DFT results

Compound & System & Method & Remark & Interlayer binding energy (in AbbA CbA stacking) [meV/Å²] & Energy barrier for interlayer sliding away from AbbA CbA stacking [meV per unit cell] & Sliding barrier per area (out of AbbA CbA stacking) [meV/Å²] & Energy barrier for sliding out of AbbA BaC stacking [meV per unit cell] \\
\hline
MgCl2 layer stacked antiparallel on GaS and sliding from the AbbA BaC to the AbbA CbA configuration & atomic planes listed from the bottom, A/B/C for anions, layers strained to share one in-plane unit cell & optB86b-vdW & not checked against measurements; this method probably binds layers somewhat too strongly & 17.18 & 11.13 & 0.990 & 10.55 \\